As1 B2 N1 in P3m1, same cell size and shape as B2NP
functional: r2SCAN
remark: doubtful
D(E) averaged from about 0.2 eV below to about 0.2 eV above EF: 0.038 states/eV per atom

PdAuSn6Bi2 in P2, -2.4% biaxial strain in the (100) plane
functional: PBEsol
remark: doubtful
D(E) averaged from about 0.2 eV below to about 0.2 eV above EF: 0.408 states/eV per atom

As1 Lu1 Pb2 Se6 in P4/mmm
functional: PBEsol
D(E) averaged from about 0.2 eV below to about 0.2 eV above EF: 0.649 states/eV per atom

Hg3 Se3 Sn1 Te1 in P4mm
functional: LDA
D(E) averaged from about 0.2 eV below to about 0.2 eV above EF: 0.341 states/eV per atom